Simulation summary

Formula & Case & Theory & Remark & Result \\
\hline
amorphous Ga-Zn oxide (Ga:Zn = 5:1) & O atom (bonded to 3 Ga and 1 Zn at 1.89 to 2.27 Å), defect-free, quenched sample 7 & DFT-r2SCAN & such values missed their lab check; a learned potential made the glass & quadrupole coupling C_Q of ¹⁷O 4.26 MHz; field-gradient asymmetry η 0.46 \\
glassy InGaZnO$_{4}$ & O atom (bonded to 2 In and 2 Zn; 3.64 Å from the defect) at an O vacancy (charge +2; the missing O was bonded to 3 In; nearest metals In at 2.1 Å, In at 2.2 Å, In at 2.4 Å, Ga at 3.2 Å and In at 3.3 Å) & DFT-r2SCAN & such values missed their lab check; a learned potential made the glass & quadrupole coupling C_Q of ¹⁷O -2.09 MHz; field-gradient asymmetry η 0.62 \\
a-In-Zn-O (cation ratio In:Zn = 1:2) & O atom (bonded to 2 In and 2 Zn; 2.46 Å from the defect) at an O vacancy holding two H (charge 0; as two H on metals; the missing O was bonded to 2 In and 2 Zn; nearest metals In at 2.1 Å, Zn at 2.2 Å, Zn at 2.4 Å, In at 2.8 Å and Zn at 3.0 Å) & HSE06 on r2SCAN geometries & such values missed their lab check; a learned potential made the glass; includes a lasting rearrangement of the glass; the sign means little, as η is near 1 & quadrupole coupling C_Q of ¹⁷O 1.33 MHz \\
a-Ga-Zn-O (cation ratio Ga:Zn = 1:1) & O atom (bonded to 1 Ga and 3 Zn; 3.73 Å from the defect) at interstitial H (charge -1; as a hydroxyl; nearest metals Zn at 2.2 Å, Zn at 2.5 Å, Ga at 2.7 Å, Ga at 2.8 Å and Ga at 3.0 Å) & LAK on r2SCAN geometries & such values missed their lab check; a learned potential made the glass; metals trap two of the electrons; the sign means little, as η is near 1 & quadrupole coupling C_Q of ¹⁷O 1.98 MHz \\
amorphous oxide with a metal composition of In:Ga:Zn = 2:1:2 & O atom (of a hydroxyl; neighbours Zn at 1.97 Å (which has 4 O), In at 2.10 Å (5 O); H at 0.974 Å; 0.97 Å from the defect) at an O vacancy holding two H (charge +2; as one H on metal and a hydroxyl; the missing O was bonded to 3 In and 1 Zn; nearest metals Zn at 1.9 Å, In at 2.1 Å, In at 2.2 Å, Ga at 3.7 Å and In at 3.8 Å) & HSE06 on r2SCAN geometries & such values missed their lab check; a learned potential made the glass; the sign means little, as η is near 1 & quadrupole coupling C_Q of ¹⁷O 6.47 MHz; field-gradient asymmetry η 0.92 \\
amorphous oxide with a metal composition of In:Ga:Zn = 5:1:3 & O atom (bonded to 2 In and 2 Zn; 3.74 Å from the defect) at an O vacancy with one H 3.8 Å away (charge -1; as H on metal; the missing O was bonded to 1 Ga and 2 Zn; the metals nearest to the vacant site are In at 1.6 Å, In at 1.8 Å, Zn at 1.9 Å, Zn at 3.5 Å and In at 3.6 Å) & LAK on r2SCAN geometries & such values missed their lab check; a learned potential made the glass; it may ionize in a larger cell; metals trap two of the electrons, and in HSE06 such forms are almost never as stable as charge +1 & quadrupole coupling C_Q of ¹⁷O -1.62 MHz \\
amorphous oxide with a metal composition of In:Ga:Zn = 3:2:1 & O atom (bonded to 3 In; 3.04 Å from the defect) at an O vacancy holding one H (charge -1; as H on metal; the missing O was bonded to 2 In, 1 Ga and 1 Zn; nearest metals Ga at 2.1 Å, In at 2.1 Å, Zn at 2.5 Å, In at 2.5 Å and In at 3.6 Å) & LAK on r2SCAN geometries & such values missed their lab check; a learned potential made the glass; metals trap two of the electrons, and in HSE06 such forms are almost never as stable as charge +1; includes a lasting rearrangement of the glass & quadrupole coupling C_Q of ¹⁷O 3.50 MHz \\
a-Ga-Zn-O (cation ratio Ga:Zn = 1:2) & O atom (bonded to 1 Ga and 3 Zn at 1.87 to 2.15 Å) (the higher in coupling of 2 such), defect-free, quenched sample 5 & HSE06 on r2SCAN geometries & such values missed their lab check; a learned potential made the glass & quadrupole coupling C_Q of ¹⁷O 2.31 MHz \\
a-In-Ga-O (cation ratio In:Ga = 3:1) & O atom (bonded to 4 In at 2.15 to 2.23 Å), defect-free, quenched sample 7 & DFT-r2SCAN & such values missed their lab check; a learned potential made the glass & quadrupole coupling C_Q of ¹⁷O -2.18 MHz; field-gradient asymmetry η 0.74 \\
a-In-Ga-O (cation ratio In:Ga = 1:1) & O atom (bonded to 4 In at 2.07 to 2.21 Å), defect-free, quenched sample 7 & DFT-r2SCAN & such values missed their lab check; a learned potential made the glass & quadrupole coupling C_Q of ¹⁷O 1.79 MHz; field-gradient asymmetry η 0.22 \\
amorphous oxide with a metal composition of In:Ga:Zn = 4:2:3 & O atom (bonded to 2 In and 2 Zn; 3.54 Å from the defect) at an O vacancy (charge +2; the missing O was bonded to 1 In, 1 Ga and 1 Zn; nearest metals In at 2.3 Å, Zn at 2.7 Å, Zn at 2.7 Å, Ga at 3.2 Å and Ga at 3.4 Å) & LAK on r2SCAN geometries & such values missed their lab check; a learned potential made the glass; includes a lasting rearrangement of the glass & quadrupole coupling C_Q of ¹⁷O -3.29 MHz \\
amorphous oxide with a metal composition of In:Ga:Zn = 3:1:1 & O atom (bonded to 2 In and 1 Zn at 2.01 to 2.08 Å), defect-free, quenched sample 5 & HSE06 on r2SCAN geometries & such values missed their lab check; a learned potential made the glass & quadrupole coupling C_Q of ¹⁷O 6.42 MHz \\